Nb3GaC2 in No. 160 by r²SCAN => atomic volume 13.3 Å3/atom
ZnFe7O8 in No. 2 by r2SCAN+U => atomic volume 10.2 Å3/atom
YCuTe2 in No. 11 by r2SCAN+D4 => net magnetic moment μ 0.00 μB per atom
SrLu2O(BO3)2 in Pnma by HSE06 => calculated band-gap energy 5.35 eV
K7Na3Cl10 in Cmmm by GGA-PBEsol => calculated band-gap energy 4.80 eV
Ti7Fe16AlSi8 in No. 225 by r²SCAN => formation energy -0.48 eV per atom
ordered Hg0.5Zn0.5O in No. 115 by optB86b-vdW => mass density 8.48 g/cc, decomposition energy (negative if stable) 100 meV per atom, N(E_F) 0.03 per eV per atom
RaThTe4 in No. 4 by r2SCAN+rVV10 => atomic volume 34.8 Å3/atom
Hf2ZrN3I3 in No. 59 by r2SCAN+rVV10, averaged at 300 K => average hole effective mass 0.43 m₀
(HF)(NF3) in No. 4 by the Bethe-Salpeter equation for an X-ray absorption spectrum (on r2SCAN's bands) => Bethe–Salpeter N 1s photoabsorption cross section at the lowest-energy peak 24.941 Mb
Cs2SiTe3 in No. 12 by r2SCAN+rVV10 => calculated band-gap energy 1.34 eV
LiAlAs2O7 in No. 5 by HSE06 => calculated smallest direct gap 5.70 eV